Simulation summary

rhombohedral LuRbTe₂ (space group R-3m, #166)
functional: r2SCAN meta-GGA
density: 5.901 g/cm³
mean distance to the nearest neighbour: 3.203 Å
lattice constant a: 4.443 Å
lattice constant c: 25.46 Å
mean distance from the Rb site to its 6 nearest neighbours: 3.637 Å

orthorhombic Al₃BaMg (space group F222, #22)
functional: r2SCAN meta-GGA
density of states within about 0.4 eV of the Fermi level: 0.339 states/eV per atom

zinc-blende MgSe (space group F-43m)
functional: DFT-LDA
mean electronic relative permittivity: 4.819
long-wavelength refractive index (mean over directions): 2.195
birefringence (extraordinary less ordinary index): 0.000
observed: MgSe (phase not stated): refractive index 2.42 (at 589 nm); MgSe (rock salt, Fm-3m): electronic permittivity 5.9

cubic Cu₃PS₄ (space group P-43m, #215)
functional: MS2
remark: doubtful: the gap is so narrow that the bands may be crossed or inverted
computed band gap: 0.1 eV

tetragonal GaIn₃Sc₄Sr₄ (space group I4mm, #107), +2% uniaxial deformation along [110], cell otherwise fixed
functional: DFT (PBEsol)
computed band gap: 0.0 eV

rhombohedral RbScTe₂ (space group R-3m, #166)
functional: HLE17
mean electron mass: 1.03 electron masses

cubic Mg₂Si (space group Fm-3m, #225), (111)-plane biaxial strain: +1%
functional: DFT (PBEsol)
energy relative to the unstrained cell: 1.698 meV/atom
mean in-plane stress, positive in tension: 1.277 GPa

monoclinic CdO₄Sn₂Zn (space group Pm, #6)
functional: DFT (PBEsol)
remark: doubtful
mean electronic relative permittivity: 10.46
long-wavelength refractive index (mean over directions): 3.234